crystal  symmetry  system  theory  result
Sc2CH2  P-3m1, No. 164  -0.5% (0001) biaxial strain  WC  DOS near EF (about ±0.2 eV) 0.142 states/eV per atom; strain-induced change in total energy 0.661 meV per atom; half-trace of the in-plane stress tensor (compression negative) -1.507 GPa
Fe3PtCo2  Cmmm, No. 65  -  EAM (force field)  V/N 12 Å³/atom